Simulation summary

Crystal  Symmetry  System  Theory  Remark  Result
Sn2NbS3Se3  P3m1, trigonal  (0001) biaxial strain, ε = -1.5%  LDA  -  Fermi-level density of states 0.282 states/eV per atom
Hg2SbI  P-6m2, hexagonal  under 0.5 GPa pressure  GGA-PBE  -  Fermi-level density of states 0.555 states/eV per atom; average Fermi velocity 5.722 10⁵ m/s
VTi  Cmmm, orthorhombic  -  r2SCAN+D3(BJ)  -  Fermi-level density of states 1.921 states/eV per atom; average Fermi velocity 3.095 10⁵ m/s
Zn2PI  P-6m2, hexagonal  under 0.5 GPa pressure  r²SCAN  -  Fermi-level density of states 0.162 states/eV per atom; average Fermi velocity 4.531 10⁵ m/s
NbTaVC3  P3m1, trigonal  -  GGA-PBE  -  Fermi-level density of states 0.397 states/eV per atom
TlIr2Si2  P-3m1, trigonal  -  GGA-PBEsol  -  Fermi-level density of states 0.275 states/eV per atom
ZnMoTa2  Fm-3m, cubic  -  GGA-PBEsol  doubtful  Fermi-level density of states 0.184 states/eV per atom; average Fermi velocity 2.644 10⁵ m/s
B1 HfN  -  -  LAK  -  Fermi-level density of states 0.308 states/eV per atom; average Fermi velocity 10.88 10⁵ m/s